r2SCAN meta-GGA predicts that FeCo2Al8 in Immm has a volume of 14 Å³/atom.